Computed values

compound, symmetry, case, method, remark, result
InGaS3, P61, "P substituting for S (site 2 of 3), 1 in 18", LDA, -, total spin magnetic moment of the cell 1 μB; maximum local spin moment 0.577 μB
IrAu₅, P1̄, -, GGA-PBEsol, -, computed bandgap 0.00 eV
Ti₂NbCN₂, I4mm, "(1 0 0) slab, thickness t = 9.1 Å", HSE, -, computed bandgap 0.00 eV
β-Ta₂N, -, "(101̄1) slab, thickness t = 10.0 Å", HSE, doubtful: it includes the strain energy of another functional's geometry, surface energy γ 3.13 J m⁻²
Ge6SSeTe4, Pm, -, PBEsol0, -, computed largest energy gap near the Fermi level 0.833 eV; computed E_gap (HOMO-LUMO) 0.833 eV
LaY2AlC, P2/m, "Ba substituting for La, 1 in 6", WC, doubtful: it includes the strain energy of another functional's geometry, substitutional energy 1.43 eV
BeGePAs, Cc, "Be(Ge) (q = 0) center, 40-site supercell, all Δμ = 0 relative to the elemental phases", GGA-PBEsol, -, defect formation enthalpy ΔH_f 1.06 eV
SnSb₂Te₄, R3̄m, "Mo(Sn) center, substitution level 1/4", r²SCAN+rVV10, "doubtful: the moment doesn't fit the electron count, so bands are partly filled on this k-mesh", computed largest energy gap near the Fermi level 0.242 eV; computed E_gap (HOMO-LUMO) 0.000 eV
CsYZnSe3, Cmcm, "N substituting for Se (4-fold site), 1 in 18", r²SCAN, -, substitutional energy 3.50 eV
Ta₅NbSi₄, P4/m, -, WC, -, density of states within about 0.4 eV of the Fermi energy 0.548 states/eV per atom
MgMoF6, C2/m, "O substituting for F (site 1 of 2), 1 in 24", r²SCAN+rVV10, -, substitutional energy 0.52 eV
Fe2Ni7, P-31m, -, GGA-PBEsol, -, density of states within about 0.4 eV of the Fermi energy 1.118 states/eV per atom; spin polarization near E_F -55.11 %; maximum local spin moment 2.628 μB